Q: What does r2SCAN-D4//ωB97X-D3(BJ) give for the gas-phase dissociation MgCl(NHtBu) → Mg(NHtBu) + Cl (remark: not checked against measurements)?
A: The BDE at 0 K is 4.82 eV.

Task: estimate the ωB97M-V//ωB97X-D3(BJ) result for the gas-phase dissociation BrO2 → BrO + O (remark: not checked against measurements).
Answer: BDE at 0 K 1.90 eV

Q: What does PBE0-D3(BJ)//ωB97X-D3(BJ) give for the gas-phase dissociation Ta(NEt)Cl3 → Ta(NEt)Cl2 + Cl (remark: not checked against measurements)?
A: The BDE at 0 K is 4.89 eV.

Task: estimate the ωB97M-V//ωB97X-D3(BJ) result for the loss of NH$_3$ from BH$_2$(NH$_3$) to give BH$_2$ in the gas phase (remark: not checked against measurements).
Answer: BDE at 0 K 1.30 eV

Task: estimate the r2SCAN-D4//ωB97X-D3(BJ) result for the removal of one oxygen atom from an isolated TeOF molecule to leave TeF (remark: not checked against measurements).
Answer: BDE at 0 K 4.15 eV

Task: estimate the PBE0-D3(BJ)//ωB97X-D3(BJ) result for the gas-phase dissociation Ga(CH2tBu)Cl2 → GaCl2 + CH2tBu (remark: not checked against measurements).
Answer: BDE at 0 K 3.04 eV

Task: estimate the ωB97M-V//ωB97X-D3(BJ) result for the gas-phase dissociation AlH2(OiPr) → AlH(OiPr) + H (remark: not checked against measurements).
Answer: BDE at 0 K 3.65 eV

Task: estimate the CCSD(T)//ωB97X-D3(BJ) result for the removal of one hydrogen atom from an isolated InHBr molecule to leave InBr (remark: not checked against measurements).
Answer: BDE at 0 K 0.75 eV

Q: What does ωB97M-V//ωB97X-D3(BJ) give for the removal of one fluorine atom from an isolated C$_3$F$_6$ molecule to leave CF$_3$CCF$_2$ (parent molecule: hexafluoropropene) (remark: not checked against measurements)?
A: The BDE at 0 K is 5.17 eV.

Q: What does r2SCAN-D4//ωB97X-D3(BJ) give for the gas-phase dissociation CuCl(C2Me2) → Cu(C2Me2) + Cl (C2Me2: 2-butyne) (remark: not checked against measurements)?
A: The BDE at 0 K is 5.18 eV.

Task: estimate the PBE0-D3(BJ)//ωB97X-D3(BJ) result for the reaction Y(SH)(g) → Y(g) + SH(g) (remark: not checked against measurements; an atom's spin-orbit lowering may be too small).
Answer: BDE at 0 K 3.80 eV

Q: What does B2GP-PLYP-D3(BJ)//ωB97X-D3(BJ) give for the gas-phase dissociation HtBu-amd → (CH3)2CNC(CH3)NHC(CH3)3 + CH3 (parent molecule: N,N'-di-tert-butylacetamidine) (remark: not checked against measurements)?
A: The BDE at 0 K is 3.10 eV.

Task: estimate the ωB97M-V//ωB97X-D3(BJ) result for the loss of CO from W(CO)(PH$_3$) to give W(PH$_3$) in the gas phase (remark: not checked against measurements; a ground state's spin is unsure).
Answer: BDE at 0 K 1.34 eV

Q: What does r2SCAN-D4//ωB97X-D3(BJ) give for the removal of one oxygen atom from an isolated SnOBr$_2$ molecule to leave SnBr$_2$ (remark: not checked against measurements)?
A: The BDE at 0 K is 2.55 eV.

Q: What does ωB97M-V//ωB97X-D3(BJ) give for the removal of one fluorine atom from an isolated C$_2$HF$_5$ molecule to leave CF$_3$CHF (parent molecule: pentafluoroethane) (remark: not checked against measurements)?
A: The BDE at 0 K is 5.04 eV.

Task: estimate the ωB97M-V//ωB97X-D3(BJ) result for the gas-phase dissociation SiMe2(iBu) → SiMe2 + iBu (remark: not checked against measurements).
Answer: BDE at 0 K 2.45 eV

Task: estimate the CCSD(T)//ωB97X-D3(BJ) result for the gas-phase dissociation ReBr4 → ReBr3 + Br (remark: not checked against measurements).
Answer: BDE at 0 K 2.59 eV

Task: estimate the ωB97M-V//ωB97X-D3(BJ) result for the gas-phase dissociation GaMe(hfac) → Ga(hfac) + CH3 (hfac: hexafluoroacetylacetonato) (remark: not checked against measurements).
Answer: BDE at 0 K 1.34 eV

Q: What does ωB97M-V//ωB97X-D3(BJ) give for the gas-phase dissociation GeCl4(py) → GeCl4 + pyridine (py: pyridine) (remark: not checked against measurements)?
A: The BDE at 0 K is 0.15 eV.

Task: estimate the PBE0-D3(BJ)//ωB97X-D3(BJ) result for the removal of one chlorine atom from an isolated IrClBr$_3$ molecule to leave IrBr$_3$ (remark: not checked against measurements; a ground state's spin is unsure).
Answer: BDE at 0 K 2.33 eV

Q: What does PBE0-D3(BJ)//ωB97X-D3(BJ) give for the gas-phase dissociation SnH3(NMe2) → SnH2(NMe2) + H (remark: not checked against measurements)?
A: The BDE at 0 K is 2.83 eV.

Task: estimate the B2GP-PLYP-D3(BJ)//ωB97X-D3(BJ) result for the gas-phase dissociation WCl5(OEt) → WCl5 + OEt (remark: not checked against measurements; a structure keeps a stray imaginary mode).
Answer: BDE at 0 K 3.13 eV

Task: estimate the B2GP-PLYP-D3(BJ)//ωB97X-D3(BJ) result for the gas-phase dissociation iPrNH2 → (CH3)2CNH2 + H (parent molecule: isopropylamine) (remark: not checked against measurements).
Answer: BDE at 0 K 3.72 eV

Q: What does CCSD(T)//ωB97X-D3(BJ) give for the gas-phase dissociation 1-C4H8 → CH3CH2CHCH + H (parent molecule: 1-butene) (remark: not checked against measurements)?
A: The BDE at 0 K is 4.71 eV.